{"compound": "amorphous In-Ga mixed oxide with a molar In-to-Ga ratio of 1:1", "system": "O atom (bonded to 2 In and 1 Ga; 3.13 Å from the defect) at an O vacancy holding one H (charge +1; as H on metal; the missing O was bonded to 3 In and 1 Ga; nearest metals Ga at 1.9 Å, In at 2.2 Å, In at 2.5 Å, In at 2.8 Å and In at 3.2 Å)", "method": "LAK on r²SCAN geometries", "remark": "such values missed their lab check; a learned potential made the glass", "¹⁷O quadrupolar coupling constant C_Q [MHz]": 5.35}
{"compound": "InGaZnO4 in the amorphous state", "system": "O atom (bonded to 2 Ga and 2 Zn at 1.87 to 2.24 Å), melt-quench model no. 6, without defects", "method": "LAK on r²SCAN geometries", "remark": "such values missed their lab check; a learned potential made the glass", "¹⁷O quadrupolar coupling constant C_Q [MHz]": -2.81}
{"compound": "a-In–Ga–Zn–O with cation ratio In:Ga:Zn = 3:1:2", "system": "O atom (bonded to 2 In and 1 Ga; 2.89 Å from the defect) at interstitial H (charge +1; as a hydroxyl; nearest metals Zn at 2.4 Å, In at 2.5 Å, In at 2.7 Å, Ga at 3.0 Å and In at 3.0 Å)", "method": "DFT (r2SCAN)", "remark": "such values missed their lab check; a learned potential made the glass; the sign means little, as η is near 1", "¹⁷O quadrupolar coupling constant C_Q [MHz]": 5.28, "electric-field-gradient (EFG) asymmetry η": 0.91}
{"compound": "a-In–Ga–Zn–O with cation ratio In:Ga:Zn = 4:1:1", "system": "O atom (bonded to 2 In and 2 Zn; 3.49 Å from the defect) at an O vacancy holding one H (charge +1; as H on metal; the missing O was bonded to 4 In; nearest metals In at 2.0 Å, In at 2.1 Å, In at 2.2 Å, In at 2.8 Å and In at 3.7 Å)", "method": "LAK on r²SCAN geometries", "remark": "such values missed their lab check; a learned potential made the glass", "¹⁷O quadrupolar coupling constant C_Q [MHz]": -2.88}
{"compound": "amorphous In-Zn oxide (In:Zn = 2:1)", "system": "O atom (bonded to 3 In and 1 Zn; 3.89 Å from the defect) at interstitial H (charge -1; as H on metal; nearest metals Zn at 1.7 Å, In at 2.0 Å, Zn at 2.7 Å, In at 2.8 Å and In at 3.2 Å)", "method": "DFT (r2SCAN)", "remark": "such values missed their lab check; a learned potential made the glass; usually not the lowest form at this charge", "¹⁷O quadrupolar coupling constant C_Q [MHz]": 3.18, "electric-field-gradient (EFG) asymmetry η": 0.36}
{"compound": "a-In–Ga–Zn–O with cation ratio In:Ga:Zn = 2:3:1", "system": "O atom (bonded to 2 In and 1 Ga; 3.16 Å from the defect) (the lower in coupling of 2 such) at interstitial H (charge +1; as a hydroxyl; nearest metals In at 2.7 Å, In at 2.8 Å, In at 2.9 Å, In at 2.9 Å and In at 3.0 Å)", "method": "DFT (r2SCAN)", "remark": "such values missed their lab check; a learned potential made the glass", "¹⁷O quadrupolar coupling constant C_Q [MHz]": 5.41, "electric-field-gradient (EFG) asymmetry η": 0.35}
{"compound": "amorphous Ga-Zn oxide (Ga:Zn = 1:2)", "system": "O atom (neighbours Ga at 1.86 Å (which has 4 O), Zn at 2.02 Å (4 O), Zn at 2.12 Å (4 O), Ga at 2.17 Å (4 O); 2.31 Å from the defect) at interstitial H (charge -1; as H on metal; nearest metals Ga at 1.6 Å, Zn at 1.8 Å, Zn at 2.8 Å, Ga at 2.9 Å and Ga at 2.9 Å)", "method": "HSE06 on r²SCAN geometries", "remark": "such values missed their lab check; a learned potential made the glass; usually not the lowest form at this charge", "¹⁷O quadrupolar coupling constant C_Q [MHz]": 1.43, "electric-field-gradient (EFG) asymmetry η": 0.23}
{"compound": "a-In–Ga–Zn–O with cation ratio In:Ga:Zn = 3:2:1", "system": "O atom (bonded to 1 In and 2 Ga; 2.73 Å from the defect) at interstitial H (charge +1; as a hydroxyl; nearest metals In at 2.5 Å, In at 2.7 Å, In at 2.7 Å, In at 2.9 Å and Ga at 2.9 Å)", "method": "LAK on r²SCAN geometries", "remark": "such values missed their lab check; a learned potential made the glass", "¹⁷O quadrupolar coupling constant C_Q [MHz]": 5.07}
{"compound": "In2O3 in the amorphous state", "system": "O atom (bonded to 3 In; 2.88 Å from the defect) at interstitial H (charge -1; as a hydroxyl; nearest metals In at 2.6 Å, In at 2.7 Å, In at 2.8 Å, In at 2.8 Å and In at 3.1 Å)", "method": "LAK on r²SCAN geometries", "remark": "such values missed their lab check; a learned potential made the glass; it may ionize in a larger cell; metals trap two of the electrons, and in HSE06 such forms are almost never as stable as charge +1; includes a lasting rearrangement of the glass", "¹⁷O quadrupolar coupling constant C_Q [MHz]": 5.03}
{"compound": "a-In–Ga–Zn–O with cation ratio In:Ga:Zn = 1:3:6", "system": "O atom (bonded to 1 In, 1 Ga and 2 Zn; 2.89 Å from the defect) at an O vacancy (charge +2; the missing O was bonded to 1 Ga and 2 Zn; nearest metals Zn at 1.9 Å, Ga at 2.4 Å, Zn at 2.5 Å, Ga at 2.8 Å and Zn at 3.6 Å)", "method": "LAK on r²SCAN geometries", "remark": "such values missed their lab check; a learned potential made the glass", "¹⁷O quadrupolar coupling constant C_Q [MHz]": 4.29}
{"compound": "a-In–Ga–Zn–O with cation ratio In:Ga:Zn = 2:2:1", "system": "O atom (bonded to 1 In and 3 Ga; to 3 Ga without the defect; 3.69 Å from the defect) at interstitial H (charge -1; as H on metal; nearest metals Ga at 1.6 Å, In at 1.9 Å, Ga at 2.7 Å, Zn at 3.1 Å and Ga at 3.2 Å)", "method": "HSE06 on r²SCAN geometries", "remark": "such values missed their lab check; a learned potential made the glass; usually not the lowest form at this charge", "¹⁷O quadrupolar coupling constant C_Q [MHz]": 2.24}
{"compound": "a-In–Ga–Zn–O with cation ratio In:Ga:Zn = 5:1:3", "system": "O atom (bonded to 3 In and 1 Zn; 3.53 Å from the defect) at an O vacancy (charge +2; the missing O was bonded to 3 In and 1 Zn; nearest metals Zn at 2.1 Å, In at 2.5 Å, In at 2.8 Å, In at 2.9 Å and Zn at 3.2 Å)", "method": "LAK on r²SCAN geometries", "remark": "such values missed their lab check; a learned potential made the glass; includes a lasting rearrangement of the glass", "¹⁷O quadrupolar coupling constant C_Q [MHz]": -2.90}
{"compound": "a-In–Ga–Zn–O with cation ratio In:Ga:Zn = 4:2:3", "system": "O atom (bonded to 1 Ga and 2 Zn; 2.53 Å from the defect) at an O vacancy holding one H (charge -1; as H on metal; the missing O was bonded to 2 In and 1 Zn; nearest metals In at 1.7 Å, In at 2.1 Å, Zn at 2.1 Å, In at 3.4 Å and In at 3.5 Å)", "method": "DFT (r2SCAN)", "remark": "such values missed their lab check; a learned potential made the glass; metals trap two of the electrons, and in HSE06 such forms are almost never as stable as charge +1", "¹⁷O quadrupolar coupling constant C_Q [MHz]": 4.25, "electric-field-gradient (EFG) asymmetry η": 0.73}
{"compound": "amorphous In-Ga mixed oxide with a molar In-to-Ga ratio of 1:5", "system": "O atom (bonded to 3 Ga at 1.80 to 1.94 Å), melt-quench model no. 1, without defects", "method": "LAK on r²SCAN geometries", "remark": "such values missed their lab check; a learned potential made the glass", "¹⁷O quadrupolar coupling constant C_Q [MHz]": 3.81}
{"compound": "amorphous In-Ga-Zn oxide (In:Ga:Zn = 1:1:2)", "system": "O atom (bonded to 1 In, 1 Ga and 2 Zn at 1.91 to 2.25 Å), defect-free, quenched sample 1", "method": "HSE06 on r²SCAN geometries", "remark": "such values missed their lab check; a learned potential made the glass; the sign means little, as η is near 1", "¹⁷O quadrupolar coupling constant C_Q [MHz]": 1.71}
{"compound": "amorphous In-Zn mixed oxide with a molar In-to-Zn ratio of 1:3", "system": "O atom (bonded to 2 In and 2 Zn; 3.90 Å from the defect) (the higher in coupling of 2 such) at an O vacancy holding one H (charge -1; as H on metal; the missing O was bonded to 1 In and 3 Zn; nearest metals In at 1.4 Å, Zn at 1.8 Å, Zn at 2.1 Å, Zn at 2.7 Å and Zn at 3.3 Å)", "method": "HSE06 on r²SCAN geometries", "remark": "such values missed their lab check; a learned potential made the glass; it may ionize in a larger cell; metals trap two of the electrons, and in HSE06 such forms are almost never as stable as charge +1", "¹⁷O quadrupolar coupling constant C_Q [MHz]": 2.22}
{"compound": "a-In–Ga–Zn–O with cation ratio In:Ga:Zn = 1:2:1", "system": "O atom (bonded to 1 In and 2 Ga; to 2 In and 2 Ga without the defect; 2.34 Å from the defect) at interstitial H (charge -1; as a hydroxyl; nearest metals Ga at 2.3 Å, Zn at 2.3 Å, In at 2.6 Å, Ga at 2.8 Å and Ga at 3.0 Å)", "method": "LAK on r²SCAN geometries", "remark": "such values missed their lab check; a learned potential made the glass; it may ionize in a larger cell; metals trap two of the electrons, and in HSE06 such forms are almost never as stable as charge +1", "¹⁷O quadrupolar coupling constant C_Q [MHz]": 4.66}
{"compound": "amorphous In-Ga-Zn oxide (In:Ga:Zn = 2:1:1)", "system": "O atom (bonded to 3 In and 1 Ga at 1.89 to 2.61 Å), defect-free, quenched sample 2", "method": "HSE06 on r²SCAN geometries", "remark": "such values missed their lab check; a learned potential made the glass; the sign means little, as η is near 1", "¹⁷O quadrupolar coupling constant C_Q [MHz]": -2.95}
{"compound": "a-In–Ga–Zn–O with cation ratio In:Ga:Zn = 1:3:2", "system": "O atom (bonded to 1 In and 3 Ga; to 3 Ga without the defect; 2.40 Å from the defect) at an O vacancy holding two H (charge +2; as one H on metal and a hydroxyl; the missing O was bonded to 2 In and 1 Ga; nearest metals Ga at 1.9 Å, In at 2.1 Å, In at 2.2 Å, Ga at 3.2 Å and Ga at 3.2 Å)", "method": "DFT (r2SCAN)", "remark": "such values missed their lab check; a learned potential made the glass", "¹⁷O quadrupolar coupling constant C_Q [MHz]": 3.59, "electric-field-gradient (EFG) asymmetry η": 0.35}
{"compound": "a-In–Ga–Zn–O with cation ratio In:Ga:Zn = 1:4:1", "system": "O atom (bonded to 1 In and 2 Ga; 2.76 Å from the defect) at an O vacancy holding two H (charge +2; as one H on metal and a hydroxyl; the missing O was bonded to 1 In and 2 Ga; nearest metals Ga at 1.6 Å, Ga at 2.0 Å, In at 2.6 Å, Ga at 3.2 Å and Ga at 3.3 Å)", "method": "HSE06 on r²SCAN geometries", "remark": "such values missed their lab check; a learned potential made the glass", "¹⁷O quadrupolar coupling constant C_Q [MHz]": 5.59}
{"compound": "a-In–Ga–Zn–O with cation ratio In:Ga:Zn = 10:1:1", "system": "O atom (bonded to 3 In; 3.83 Å from the defect) at an O vacancy holding two H (charge 0; as two H on metals; the missing O was bonded to 3 In; nearest metals In at 1.7 Å, In at 2.3 Å, In at 2.3 Å, In at 3.1 Å and In at 3.6 Å)", "method": "LAK on r²SCAN geometries", "remark": "such values missed their lab check; a learned potential made the glass", "¹⁷O quadrupolar coupling constant C_Q [MHz]": 4.12}
{"compound": "amorphous In-Ga-Zn oxide (In:Ga:Zn = 5:1:6)", "system": "O atom (bonded to 1 Ga and 2 Zn; 3.49 Å from the defect) at interstitial H (charge +1; as a hydroxyl; nearest metals Zn at 2.6 Å, In at 2.7 Å, In at 2.7 Å, In at 2.9 Å and Zn at 2.9 Å)", "method": "HSE06 on r²SCAN geometries", "remark": "such values missed their lab check; a learned potential made the glass; the sign means little, as η is near 1", "¹⁷O quadrupolar coupling constant C_Q [MHz]": -5.28}
{"compound": "a-In–Ga–Zn–O with cation ratio In:Ga:Zn = 2:1:2", "system": "O atom (bonded to 2 In and 2 Zn; 3.44 Å from the defect) at interstitial H (charge +1; as a hydroxyl; nearest metals Ga at 2.3 Å, Zn at 2.5 Å, In at 2.5 Å, Ga at 2.6 Å and Zn at 2.9 Å)", "method": "DFT (r2SCAN)", "remark": "such values missed their lab check; a learned potential made the glass", "¹⁷O quadrupolar coupling constant C_Q [MHz]": 2.54, "electric-field-gradient (EFG) asymmetry η": 0.82}
{"compound": "amorphous Ga-Zn mixed oxide with a molar Ga-to-Zn ratio of 5:1", "system": "O atom (neighbours Ga at 1.93 Å (which has 5 O), Ga at 1.93 Å (4 O), Ga at 2.00 Å (5 O); 2.69 Å from the defect) at an O vacancy holding one H (charge +1; as H on metal; the missing O was bonded to 3 Ga; nearest metals Ga at 1.8 Å, Ga at 2.2 Å, Ga at 2.4 Å, Ga at 3.3 Å and Ga at 3.5 Å)", "method": "LAK on r²SCAN geometries", "remark": "such values missed their lab check; a learned potential made the glass", "¹⁷O quadrupolar coupling constant C_Q [MHz]": 4.90, "electric-field-gradient (EFG) asymmetry η": 0.31}
{"compound": "amorphous In-Ga oxide (In:Ga = 3:1)", "system": "O atom (bonded to 3 In and 1 Ga; to 2 In and 1 Ga without the defect; 2.39 Å from the defect) at an O vacancy holding two H (charge 0; as two H on metals; the missing O was bonded to 2 In and 2 Ga; nearest metals Ga at 2.1 Å, In at 2.1 Å, Ga at 2.2 Å, In at 2.5 Å and Ga at 3.3 Å)", "method": "HSE06 on r²SCAN geometries", "remark": "such values missed their lab check; a learned potential made the glass", "¹⁷O quadrupolar coupling constant C_Q [MHz]": 2.39}
{"compound": "a-In–Ga–Zn–O with cation ratio In:Ga:Zn = 3:1:1", "system": "O atom (bonded to 3 In; 3.16 Å from the defect) at an O vacancy holding one H (charge +1; as H on metal; the missing O was bonded to 2 In and 1 Ga; nearest metals Ga at 1.6 Å, In at 2.2 Å, In at 2.6 Å, In at 3.2 Å and In at 3.6 Å)", "method": "DFT (r2SCAN)", "remark": "such values missed their lab check; a learned potential made the glass", "¹⁷O quadrupolar coupling constant C_Q [MHz]": 3.99, "electric-field-gradient (EFG) asymmetry η": 0.72}
{"compound": "Ga2O3 in the amorphous state", "system": "O atom (bonded to 3 Ga; 2.71 Å from the defect) at interstitial H (charge -1; as a hydroxyl; nearest metals Ga at 2.3 Å, Ga at 2.5 Å, Ga at 2.6 Å, Ga at 2.9 Å and Ga at 3.2 Å)", "method": "HSE06 on r²SCAN geometries", "remark": "such values missed their lab check; a learned potential made the glass; metals trap two of the electrons, and in HSE06 such forms are almost never as stable as charge +1; includes a lasting rearrangement of the glass", "¹⁷O quadrupolar coupling constant C_Q [MHz]": 5.94}
{"compound": "amorphous In-Ga oxide (In:Ga = 1:2)", "system": "O atom (neighbours Ga at 1.87 Å (which has 3 O), Ga at 1.95 Å (5 O), In at 2.12 Å (5 O); 2.69 Å from the defect) at interstitial H (charge -1; as H on metal; nearest metals Ga at 1.5 Å, In at 3.0 Å, In at 3.0 Å, Ga at 3.1 Å and Ga at 3.2 Å)", "method": "LAK on r²SCAN geometries", "remark": "such values missed their lab check; a learned potential made the glass; usually not the lowest form at this charge", "¹⁷O quadrupolar coupling constant C_Q [MHz]": -3.41, "electric-field-gradient (EFG) asymmetry η": 0.73}